Computed values

Crystal & Space group & Case & Method & Remark & Result \\
\hline
CsLiGeF6 & P312 & - & PET-MAD-S 1.6 (machine-learned potential) & - & lowest zone-center optical phonon frequency (negative if imaginary) 53.60 cm-1 \\
RbPbRhF6 & F-43m & - & LDA & - & lowest zone-center optical phonon frequency (negative if imaginary) -89.82 cm-1 \\
NiPd5 & C2/m & - & EAM (force field) & - & lowest zone-center optical phonon frequency (negative if imaginary) 86.60 cm-1 \\
InGa5P2As4 & P3m1 & - & MACE-MPA-0 (machine-learned potential) & - & lowest zone-center optical phonon frequency (negative if imaginary) 33.70 cm-1 \\
CaSbAsO6 & P312 & - & MACE-MPA-0 (machine-learned potential) & - & lowest zone-center optical phonon frequency (negative if imaginary) 159.1 cm-1 \\
CePtPO & P4/nmm & - & SevenNet-0 (machine-learned potential) & - & lowest zone-center optical phonon frequency (negative if imaginary) 16.28 cm-1 \\
Mg4CdHgS6 & P1 & - & MACE-MPA-0 (machine-learned potential) & - & lowest zone-center optical phonon frequency (negative if imaginary) 41.01 cm-1 \\
CrPd2Zn6 & C2/m & - & MACE-MPA-0 (machine-learned potential) & - & lowest zone-center optical phonon frequency (negative if imaginary) 86.26 cm-1 \\
Al8P5As3 & Amm2 & - & PBEsol & - & lowest zone-center optical phonon frequency (negative if imaginary) 76.84 cm-1; average high-frequency dielectric constant 8.742; direction-averaged n(0) 2.957 \\
Cd3Be2S5 & Imm2 & - & PET-OMat-S (machine-learned potential) & - & lowest zone-center optical phonon frequency (negative if imaginary) 47.24 cm-1 \\
Pb2HgS2Br2 & C2/m & - & LDA & doubtful: it relaxed to a cell whose proportions differ from the given one's by over 8% & lowest zone-center optical phonon frequency (negative if imaginary) 31.88 cm-1 \\
Ag2CuSiSe4 & I-42m & - & SevenNet-0 (machine-learned potential) & - & lowest zone-center optical phonon frequency (negative if imaginary) 38.74 cm-1 \\
Hf2AlO & P63/mmc & - & HISS & - & lowest zone-center optical phonon frequency (negative if imaginary) 69.00 cm-1 \\
TiFe2Al & P4/mmm & - & vdW-DF2 & - & lowest zone-center optical phonon frequency (negative if imaginary) 179.6 cm-1 \\
Sc4ZnCdGa2 & P4/mmm & - & SevenNet-0 (machine-learned potential) & - & lowest zone-center optical phonon frequency (negative if imaginary) 38.29 cm-1 \\
Pt3Ni2CuAl6 & Cmmm & - & PET-OMat-S (machine-learned potential) & - & lowest zone-center optical phonon frequency (negative if imaginary) 73.29 cm-1 \\
Fe6Pd5Ni & Immm & - & EAM (force field) & - & lowest zone-center optical phonon frequency (negative if imaginary) 83.78 cm-1 \\
MgCu2GeTe4 & Amm2 & - & SevenNet-l3i5 (machine-learned potential) & - & lowest zone-center optical phonon frequency (negative if imaginary) 29.66 cm-1 \\
Co4Ni5In & P4/mmm & - & PBEsol & - & lowest zone-center optical phonon frequency (negative if imaginary) 66.14 cm-1 \\
CdHgSSe & R3m & - & PET-OMat-S (machine-learned potential) & - & lowest zone-center optical phonon frequency (negative if imaginary) 23.38 cm-1 \\
Ti4Ta4TeSe3 & I4mm & - & rVV10 & - & lowest zone-center optical phonon frequency (negative if imaginary) 63.20 cm-1 \\
NbRuCoAl & Pmmm & - & PBEsol & - & lowest zone-center optical phonon frequency (negative if imaginary) 152.2 cm-1 \\
Sr4PBr5 & C2/m & - & PET-MAD-S 1.6 (machine-learned potential) & - & lowest zone-center optical phonon frequency (negative if imaginary) 34.67 cm-1 \\
C10H10Cl4N2Pt & C2/m & at 1.5 GPa & r2SCAN+D3(BJ) & - & lowest zone-center optical phonon frequency (negative if imaginary) 57.69 cm-1 \\
Cd4ZnS5 & I-4m2 & - & Stillinger-Weber (force field) & - & lowest zone-center optical phonon frequency (negative if imaginary) 59.37 cm-1 \\
ScBiSe3 & P-1 & - & SevenNet-l3i5 (machine-learned potential) & - & lowest zone-center optical phonon frequency (negative if imaginary) 32.52 cm-1 \\
Y4IrO3 & Cmmm & - & SevenNet-0 (machine-learned potential) & - & lowest zone-center optical phonon frequency (negative if imaginary) -66.08 cm-1 \\
SrOsF6 & R-3m & - & PBEsol & - & lowest zone-center optical phonon frequency (negative if imaginary) -45.10 cm-1 \\
InSbS2 & P4/mmm & - & GAM & - & lowest zone-center optical phonon frequency (negative if imaginary) -190.9 cm-1 \\
CdSnSeTe & - & two-dimensional crystal, +1% biaxial strain in its plane & r2SCAN & - & lowest zone-center optical phonon frequency (negative if imaginary) 17.19 cm-1 \\
Pb3Hg2S5 & I4/mmm & - & MACE-MPA-0 (machine-learned potential) & - & lowest zone-center optical phonon frequency (negative if imaginary) -82.36 cm-1 \\
Ti3GaC & Pm-3m & - & HSEsol+SOC & - & lowest zone-center optical phonon frequency (negative if imaginary) 172.0 cm-1 \\